Computed values

1. OH-terminated amorphous SiO₂ (4.1 OH nm⁻²), reaction O-H* + AlMe2(OiPr) → O-AlMe(OiPr)* + CH4 (AlMe2(OiPr) = isopropoxodimethylaluminium) at a full inhibitor layer of (dimethylamino)trimethylsilane (bound by SiMe3(NMe2) + H* → SiC3H9* + C2H7N; 2.8 per nm²), slab cell with a surface area of 1.45 nm²: optB88-vdW//r2SCAN+rVV10 (remark: not checked against measurements; one patch of a glass that a learned potential made; the slab has a lower form) ETS − E(separated reactants) 0.21 eV, activation energy from the adsorbed state 1.02 eV, increase in TS energy caused by the inhibitor, relative to the uninhibited surface, each at its best site 1.35 eV, energy of the adsorbed products relative to the separated reactants -2.32 eV, overall energy change of reaction from isolated reactants to isolated products -2.09 eV